Computed values

compound & symmetry & experiment & functional & result \\
\hline
α-quartz GeO$_{2}$ & P3$_{1}$21 & band gap 6.6 eV (hexagonal, quartz type) & HSE06 & calculated smallest valence-to-conduction band separation at the same k-point 5.53 eV; calculated electronic band gap E$_{g}$ with SOC included 5.48 eV \\
AgSbSO$_{2}$F$_{6}$ & P2$_{1}$/c & - & r²SCAN & total magnetic moment per atom 0.00 μ_B/atom \\